{"compound": "Li2Nb8Rh7Pt2", "space_group": "I4/mmm", "method": "r²SCAN+rVV10", "volume [Å³/atom]": 15}
{"compound": "GaN: GaN with 2 Ga and 1 Mg added, in charge state +2, structure 6f75db", "method": "Our DFT code (PBEsol)", "energy from the start [eV]": 0.00}
{"compound": "Zn", "space_group": "P-3m1", "system": "face: (0 0 1)", "measured": "Zn (P63/mmc): mean surface energy 0.83 J/m² (solid-vapor, at the melting point)", "method": "r2SCAN", "mean surface energy of the equilibrium shape [J/m²]": 0.46, "flatness of the equilibrium shape": 1.72, "elongation of the equilibrium shape": 1, "formation energy of a 5 nm particle [eV per atom]": 0.078, "share of the equilibrium shape on {0001} [%]": 47}
{"compound": "ZnTe with 40% ZnSe, doped with 10^19.5 cm⁻³ N, grown at 500 °C with anion share 0 and 10^0 bar of hydrogen, annealed at 450 °C", "method": "VASP (PBEsol with hybrid band edges)", "log10 of the holes per cm³": 18.19, "log10 of the solubility per cm³": 18.47, "supersaturation [eV]": 0.159}
{"compound": "ZnAl2O(BO3)2", "space_group": "R32", "method": "r²SCAN+rVV10", "density [g/cm³]": 2.99, "energy above competing phases [meV/atom]": 115, "cohesive energy [eV/atom]": 6.18}
{"compound": "Ba2PtAg", "space_group": "P-3m1", "system": "(0001) surface plane", "method": "r2SCAN", "surface energy [J/m2]": 0.2}
{"compound": "SiC: 4H-SiC with 3 N added and 1 C removed, structure a8bfc8", "method": "Our DFT code (PBEsol)", "energy from the start [eV]": -1.22}
{"compound": "LaRh", "space_group": "Pm-3m", "system": "(110) surface", "method": "PBE", "surface energy [J/m2]": 0.7}
{"compound": "Chevrel-phase AgMo6S8", "method": "r2SCAN", "net moment [μB/atom]": 0.0}
{"compound": "H in W (c_Hf = 20 ppm, T = 270 °C)", "method": "PBE", "trap's binding energy [eV]": 0.239}
{"compound": "Si with 15% Ge, doped with 10^18.4 cm⁻³ B, grown at 900 °C with 10^−4 bar of hydrogen, annealed at 900 °C", "method": "HSE (25% exact exchange in Si, 33% in Ge)", "acceptor level [eV]": 0.0252}
{"compound": "SrThSb", "space_group": "P4/nmm", "method": "r²SCAN+rVV10", "energy of formation [eV/atom]": -0.8}
{"compound": "InP containing 10^17 Mg atoms/cm³, grown at 700 °C and anion richness 0.7 (0 = anion-poor, 1 = anion-rich)", "method": "HSE (33% exact exchange) defect and phase energies in mass action", "supersaturation [eV]": -0.330}
{"compound": "CaAcTeI3", "space_group": "P21/m", "system": "(102) surface plane", "method": "r²SCAN+rVV10", "remark": "perhaps lowered by a distortion", "surface energy [J/m2]": 0.2}
{"compound": "Hf2Sn2N", "space_group": "P-3m1", "system": "(0001) surface plane", "method": "r2SCAN", "work function [eV]": 4.9}
{"compound": "Y2Al3C3N", "space_group": "P-6m2", "method": "r2SCAN", "energy of formation [eV/atom]": -0.7}